[hybrid DFT (HSE06)] cubic diamond (C), beryllium-oxygen pair (Be_C–O_C), charge -1, spin 1/2, about Cs symmetry, nucleus: C with 4 C at 1.54 to 1.55 Å, 2.52 Å from the atom with the most spin, mean of 2 alike: A_iso(¹³C) = 11.8 MHz, ¹³C anisotropic hyperfine parameter b (A∥ = a + 2b) = 1.40 MHz, integrated spin magnetization in the atom's Voronoi volume = 0.010 electrons, local s-channel spin population (PAW-sphere projection) = 0.002 electrons, p-projected spin magnetization within the atom's PAW sphere = 0.006 electrons
[HSE06 on r2SCAN geometries] amorphous mixed oxide of indium, gallium and zinc in the atomic proportions 10:1:1, Zn atom (bonded to 5 O; to 4 O without the defect; 3.73 Å from the defect) at an O vacancy (charge +2; the missing O was bonded to 4 In; nearest metals In at 2.0 Å, In at 2.2 Å, In at 2.3 Å, In at 2.3 Å and Ga at 3.4 Å) (remark: such values missed their lab check; a learned potential made the glass; the sign means little, as η is near 1): QCC C_Q for Zn-67 = -16.7 MHz
[RPBE ΔSCF on r2SCAN+rVV10 geometries] clean Rh(111), O atom (bonded to C; O-C 1.15 Å; one of 2 alike) of intact adsorbed dicobalt hexacarbonyl tert-butylacetylene, 1.01 nm⁻² coverage (remark: not checked against measurements; partly dissociated, with a bond stretched by over 18%; at best metastable, as a reacted form is lower; a charge-transfer final state, so the main line may lie higher): ΔE_B(O 1s) + Φ(adsorbate-free surface), relative to gaseous Co2(CO)6(HC≡CtBu), O bonded to C = -2.28 eV
[LAK ΔSCF on r2SCAN geometries] HfO2 (amorphous) contacted on both sides by Ti3AlC(001), O atom (bonded to 3 Hf at 1.99 to 2.04 Å; 2.5 Å from the defect's centre; 4.7 Å into the amorphous HfO2 from the electrode's outer plane) at an O vacancy (3.8 Å into the amorphous HfO2 from the electrode's outer plane) in a stack (remark: atoms' shifts narrowly missed their lab check; one small model of the interface; the stack's own moments are left out): change in the same atom's O 1s binding energy on introducing the defect = -0.18 eV
[HSE06 ΔSCF on r2SCAN+rVV10 geometries] bare amorphous Al2O3, C atom (bonded to 2 C and N) of intact adsorbed aniline, coverage 0.90 per nm² (remark: one small patch, and a learned potential made the glass): C 1s BE (vs. E_vac of the adsorbate-free surface, one-point calibration to experiment) = 292.23 eV
[hybrid DFT (HSE06)] HfZrO4 in Pc, Ta on Hf's site, polar orthorhombic phase, Hf and Zr in alternate (001) planes, charge -1, spin 1, about C1 symmetry, nucleus: O with 2 Zr at 2.12 to 2.25 Å, 1 Hf at 2.16 Å and 1 Ta at 2.17 Å, 2.17 Å from the atom with the most spin: isotropic ¹⁷O HFCC = 0.51 MHz, ¹⁷O dipolar hyperfine coupling T (A∥ = a_iso + 2T) = 2.21 MHz, ¹⁷O NQCC = -1.68 MHz, asymmetry of the EFG tensor = 0.61, integrated spin magnetization in the atom's Voronoi volume = 0.077 electrons, p-projected spin magnetization within the atom's PAW sphere = 0.015 electrons
[PBE0-D3(BJ)//ωB97X-D3(BJ)] gas-phase ion-pair formation e⁻ + As(NH2)(OtBu)2 → As(NH2)(OtBu)⁺ + OtBu⁻ + e⁻ (remark: not checked against measurements): 0 K thermochemical threshold energy = 7.78 eV
[LC-ωPBE-D3(BJ)/SMD//B3LYP-D4 with no outer waters] the aqueous conversion of [Cd(C2H8N2)2(H2O)2]²⁺ (distorted octahedral, singlet, ligand bound by 4 amine N) to [Cd(C2H8N2)2]²⁺ (tetrahedral, singlet, ligand bound by 4 amine N), balanced by liquid water; ligand, in any protonation state: ethylenediamine (remark: not checked against measurements): change in standard Gibbs free energy at 25 °C = -6.1 kJ/mol
[ωB97M-V//r2SCAN+rVV10] SiMe3(NMe2) adsorbed on AlN(10-10), with one F on each top Al and one H on each top N, coverage 1.08 × 10¹⁴ cm⁻², molecular state (remark: not checked against measurements): E_slab+ads − E_slab − E_ads,free = -0.69 eV
[r2SCAN ΔSCF on r2SCAN+rVV10 geometries] pristine (0001) facet of β-phase Si3N4, N atom (in C2H6N; bonded to 2 C, and to Si of the surface) of reacted Ti(NMe2)4 (split into C6H18N3Ti (on N and Si) and C2H6N (on Si)), 0.67 nm⁻² coverage (remark: not checked against measurements; the surface is metastable, as it has a lower form; other products may be lower): ΔBE(N 1s) vs. N bonded to 2 C and Ti in Ti(NMe2)4(g) = 0.98 eV, initial-state part of the N 1s shift (relative to N bonded to 2 C and Ti in gaseous Ti(NMe2)4) = 1.80 eV, final-state (screening) part of the N 1s shift (relative to N bonded to 2 C and Ti in gaseous Ti(NMe2)4) = -0.82 eV
[r2SCAN ΔSCF on r2SCAN+rVV10 geometries] fluorinated ZnO(10-10) (wurtzite) with F at 11.9 per nm², surface O atom (bonded to 3 Zn, and to Xe of the adsorbate; 1.4 Å below the adsorbate-free surface's top heavy atom) beside reacted XeF2 (split into FXe (on O) and F (on Zn)), 0.75 nm⁻² coverage (remark: its lab check passed, but had no case like this; the surface is metastable, as it has a lower form; other products may be lower): O 1s BE (vs. E_vac of the adsorbate-free surface, one-point calibration to experiment) = 537.51 eV, O 1s relative binding energy (substrate line set to zero) = 0.33 eV, O 1s initial-state shift vs. the substrate line = 0.38 eV, final-state relaxation term in BE(O 1s) − BE(substrate O 1s) = -0.05 eV
[RPBE//rev-vdW-DF2] Mo(acac)3(ads) → Mo(CH3C(O)CC(CH3)O)(acac)2(ads) + H(ads) on O-precovered Mo(110) (9.1 O/nm²), 1.75 nm² cell, acac: acetylacetonate (remark: the barrier may be too high, as the path starts above the reactants' lowest state; the reactant is unbound in this method, so this means little): intrinsic activation energy of the surface step, from the adsorbed reactant = 0.89 eV
[rev-vdW-DF2] SiH3SiH2SiH2 on the mixed cobalt/silicon-terminated CoSi2 (110) surface (remark: this method missed its lab check; a bond is so stretched that an adsorbate may be little more than its pieces; some starts fell apart, so it may be short-lived): formation energy relative to SiH4(g) and H2(g) = -2.00 eV
[DFT (r2SCAN)] amorphous ternary oxide containing indium and gallium in a mole ratio of 1 to 1, O atom (bonded to 1 In and 2 Ga; 3.43 Å from the defect) at an O vacancy (charge 0; the missing O was bonded to 1 In and 2 Ga; nearest metals Ga at 1.5 Å, Ga at 1.7 Å, In at 2.3 Å, In at 3.5 Å and In at 3.6 Å) (remark: such values missed their lab check; a learned potential made the glass): C_Q (e²qQ/h) of ¹⁷O = -5.27 MHz, asymmetry η_Q of the quadrupole coupling tensor = 0.80
[r2SCAN+rVV10] α-cristobalite SiO2(101) with 4.9 single silanols per nm², Si atom (in C5H14OSbSeSi; bonded to 3 C and Se) of the adsorbed product of the step O-Sb(OEt)2* + Se(SiMe3)2 → O-Sb(OEt)(Se(SiMe3))* + SiMe3(OEt) (earlier: Sb(OEt)3 binds at O-H and loses OEt as EtOH), coverage 0.61 per nm² (remark: the product may have lower forms): length of the shortest silicon–carbon bond = 1.86 angstrom, Si-C bond length (max) = 1.87 angstrom, d_Si-Se = 2.31 angstrom, height z (z = 0 at the top heavy atom of the adsorbate-free surface) = 2.7 angstrom
[PBEsol on HSE06 geometries] rutile SnO2, gallium-hydrogen pair (Ga_Sn–H_i), charge +1, spin 1/2, about C1 symmetry, nucleus: H with 1 O at 0.98 Å, part of the defect, 2.45 Å from the atom with the most spin: isotropic component of the ¹H hyperfine tensor = 0.84 MHz, ¹H anisotropic hyperfine constant b (A∥ = a + 2b) = 2.30 MHz, integrated spin magnetization in the atom's Voronoi volume = 0.001 electrons
[DFT (r2SCAN)] a Ga vacancy near the interface of SiO2 on GaN(1-100), 6.2 Å into the GaN from interface 2, at a site bonded to 4 N (remark: one site in one model; shallow levels aren't counted; the defect moves or rebonds away from this site): stable charge state at the VBM of GaN = 3 e, stable charge state for the Fermi level at the GaN conduction band minimum = -3 e
[DFT (r2SCAN)] TaC in Fm-3m, vacancy-mediated cadmium diffusion, C-site substitutional–vacancy pair, vacancy also on the C site (remark: not checked against measurements): impurity–vacancy binding energy (positive if attractive) = 0.11 eV
[r2SCAN-D4//ωB97X-D3(BJ)] the gas-phase dissociative electron attachment e⁻ + NiMe2(cod) → NiMe(cod)⁻ (rearranged) + CH3, cod: 1,5-cyclooctadiene (remark: not checked against measurements): 0 K thermochemical threshold energy = 1.53 eV
[PBEsol on HSE06 geometries] β-Ga2O3, iron-indium pair (Fe_Ga–In_Ga), q = 0, S = 5/2, 6-fold and 6-fold coordinated Ga sites with mean O–Ga distances of 2.00 and 2.00 Å, approximate C1 symmetry: total iron spin population = 4.05 electrons, total gallium spin population = 0.06 electrons, total indium spin population = 0.01 electrons, total oxygen spin population = 0.88 electrons
[r2SCAN+rVV10] OH-terminated amorphous HfO2 (6.7 OH nm⁻²), band of the bend of OH bonded to two Hf (the highest in wavenumber of 5 such; one mode per cell) at the reacting site after the step O-H* + O-HfCl3* → (O)2HfCl2* + HCl (earlier: HfCl4 binds at O-H and loses Cl as HCl), A_cell = 1.2 nm² (remark: such values missed their lab check in r2SCAN+rVV10; one small patch, and a learned potential made the glass; the product may have lower forms): harmonic frequency ω = 925 cm⁻¹, ω_harm (D in place of H) = 708 cm⁻¹
[DFT (r2SCAN)] NiAl in Pm-3m, Os on Ni's site, rich limits set by the pure elements or spontaneous vacancies, ignoring other compounds (remark: not checked against measurements): defect formation energy of dissolved Os, Ni-rich chemical potentials, bulk Os reference = 0.48 eV, defect formation energy of dissolved Os, Al-rich chemical potentials, bulk Os reference = -0.58 eV
[harmonic transition-state theory on r2SCAN+rVV10//rev-vdW-DF2] reaction Ru(Me-amd)2(CO)2* → Ru(Me-amd)2(CO)* + CO* on Ru(10-15) precovered with 5.9 O per nm², 1.69 nm² cell, Me-amd: N,N'-dimethylacetamidinate (remark: the same calculation in rev-vdW-DF2 missed its lab check on clean surfaces' barriers; the layer rearranges into a higher form than its reference, and a lower one may exist; the search may have missed a lower arrangement of the layer; only an estimate, as no saddle converged; may be too fast, as any rise to the separated fragments isn't counted): log10 of the rate constant of the forward reaction in s⁻¹ at 200 °C = 3.8, log10 of the rate constant of the forward reaction in s⁻¹ at 300 °C = 5.4, log10 of the rate constant of the forward reaction in s⁻¹ at 400 °C = 6.6, base-10 logarithm of the reaction probability per incident gas molecule at 300 °C, if not blocked by the layer = 0.0
[DFT (r2SCAN)] V_O + N near the interface of a-Al2O3 on a-InGaZnO4, distance from interface 2 into the amorphous InGaZnO4: 2.5 Å (remark: one site in one model; a nearby site is lower; a lower state of another sort isn't counted; a lower structure may be missing; the defect moves or rebonds away from this site; an unsure charge correction; not checked against measurements): passivation reaction energy referenced to N2 molecules, with the Fermi level at mid-gap of amorphous InGaZnO4 (negative = exothermic) = -0.16 eV, energy of reaction for passivation from NH3 with 3/2 H2 given off, Fermi energy at midgap of amorphous InGaZnO4 (negative = exothermic) = 0.83 eV
[HSE06-D3(BJ)//r2SCAN+rVV10] Si(100)-(2×1), with one Cl on each dimer atom, etch step (*Si)2(*SiCl)SiCl + Cl(g) → (*Si)(*SiCl)SiCl2 + *Si• (Cl• breaking the Si-Si back bond; biaxially strained by -2%), 1.14 nm² cell (remark: this method missed its lab check on barriers; a barrierless path may exist; a lower path may exist; semilocal DFT tends to lower or remove radicals' barriers; the saddle may be that of another motion): reaction barrier with respect to the path's starting point = 0.21 eV
[rev-vdW-DF2] CH3C(C)CH3 adsorbed on Al/Ru-terminated RuAl(110): shortest interfacial C–Ru bond, adsorbate C to surface Ru = 1.90 angstrom, shortest interfacial C–Al bond, adsorbate C to surface Al = 2.52 angstrom, longest C-C bond length in the adsorbate = 1.52 angstrom
[hybrid DFT (HSE06)] an In vacancy near the interface of Al2O3 on In-terminated InP(001), 9.4 Å into the InP from interface 2, the lower cation-terminated (001) face of InP against Al2O3, at a site bonded to 4 P (remark: one site in one model; the defect moves or rebonds away from this site; this method missed its lab check): U_eff = E(q+1) + E(q−1) − 2E(q) at q = 0 = 0.07 eV, U_eff = E(q+1) + E(q−1) − 2E(q) at q = -1 = -0.46 eV, U_eff = E(q+1) + E(q−1) − 2E(q) at q = -2 = 0.17 eV
[TASK] substitutional nitrogen (N_O) near the interface in an amorphous Al2O3-on-InGaZn4O7 stack, both layers amorphous, site with 1 Ga, 1 In and 2 Zn neighbors in amorphous InGaZn4O7, 6.4 Å away from interface 1 (remark: one site in one model; includes a wider rearrangement of the stack; not converged with the cell's size; the same calculation in HSE06 missed its lab check): U_eff = E(q+1) + E(q−1) − 2E(q) at q = +3 = 1.18 eV, U_eff = E(q+1) + E(q−1) − 2E(q) at q = +2 = -0.06 eV
[DFT (r2SCAN)] added Li atom in a-Ir45Ta55, starting positions at the largest voids, after relaxation, mean over sites (remark: not checked against measurements; a learned potential made the glass; some hops end in hardly any well): dissolution energy at the saddle point of the lowest-barrier hop, relative to bulk Li = 1.72 eV
[r2SCAN + transition-state theory] amorphous indium zinc oxide (In:Zn = 2:1 in atomic ratio) with interstitial hydrogen, sample #1, 168 atoms (remark: a learned potential made the glass; the activation energy is too high, to judge by measurements): lg(D / cm² s⁻¹) at 100 °C for q = +1 = -15.8, lg(D / cm² s⁻¹) at 200 °C for q = +1 = -12.9, lg(D / cm² s⁻¹) at 300 °C for q = +1 = -11.0
[LAK on r2SCAN geometries] Se-doped In2O3 (Ia-3, 4.8×10²⁰ cm⁻³, 1.04% of O sites substituted), periodically doped with neutral impurities, r2SCAN cell parameters from before doping, excluding SOC (remark: not checked against measurements): VBM shift upon doping, with host-core alignment = -0.010 eV, band-unfolding weight of the VBM state = 94 %, Se character of the VBM = 0.3 %, shift of the conduction band minimum on doping, referenced to the host atomic cores = 0.047 eV, Bloch character retained by the conduction band edge = 98 %, percentage contribution of selenium to the conduction band minimum (CBM) = 0.6 %
[PBEsol + non-self-consistent spin-orbit coupling on rescaled r2SCAN geometries] HfN in Fm-3m, unsupported 0.64-nm-thick nanosheet with (110) faces, made, 4 atomic layers thick, [001] transport direction, T = 300 K (remark: not checked against measurements; functionals differ widely on its moments; very sensitive to the Fermi level; run without spin, though it may be magnetic): ballistic electrical conductance per unit transverse length = 4.14 G₀/nm, specific ballistic conductance G_b/A = 0.506 ×10¹⁵ S/m², Sharvin conductance per unit area relative to the bulk value = 0.482, ratio of electrical conductivity to that of the bulk for a common constant relaxation time = 0.261